Calculated properties

At the r2SCAN level, an O atom (bonded to 1 In, 2 Ga and 1 Zn; 2.79 Å from the defect) at an O vacancy holding two H (charge +2; as one H on metal and a hydroxyl; the missing O was bonded to 3 Ga; nearest metals Ga at 1.6 Å, Ga at 2.1 Å, Ga at 2.7 Å, Ga at 2.9 Å and In at 3.4 Å) in amorphous InGaZnO4 (cooled at 3 K/ps) (remark: not checked against measurements; a learned potential made the glass; includes a lasting rearrangement of the glass; without the cell's charged background, about 0.2 eV higher per unit of positive charge; with the core hole its sign may differ) shows an initial-state O 1s binding-energy shift (relative to its element's mean in the defect-free film) of 0.12 eV and an initial-state O 1s binding-energy shift (relative to the same atom without the defect) of 0.19 eV.